{"compound": "trigonal ordered Rb₁.₅Li₀.₅MgCl₄", "space_group": "P3̄m1, no. 164", "method": "r2SCAN+rVV10", "formation energy from the elements [eV/atom]": -2.22}
{"compound": "SrHTe", "space_group": "R3m", "method": "r2SCAN+rVV10", "formation energy from the elements [eV/atom]": -1.31}
{"compound": "C5H5BrCuIN2", "space_group": "P21/c", "method": "r2SCAN+rVV10", "formation energy from the elements [eV/atom]": -0.07}
{"compound": "monoclinic Pm₂O₃", "space_group": "C2/m, no. 12", "method": "DFT (r2SCAN)", "formation energy from the elements [eV/atom]": -3.66}
{"compound": "rhombohedral Fr₅Rb₃H₈", "space_group": "R3̄m, no. 166", "method": "r2SCAN+rVV10", "formation energy from the elements [eV/atom]": -0.24}
{"compound": "tetragonal MgTi₂CoIr₂Ga₂", "space_group": "P4̄m2, no. 115", "method": "DFT (r2SCAN)", "formation energy from the elements [eV/atom]": -0.65}
{"compound": "monoclinic Sc₃MgO", "space_group": "Cm, no. 8", "method": "DFT (r2SCAN)", "formation energy from the elements [eV/atom]": -1.27}
{"compound": "monoclinic PtICl₃", "space_group": "C2/m, no. 12", "method": "r2SCAN+rVV10", "formation energy from the elements [eV/atom]": -0.55}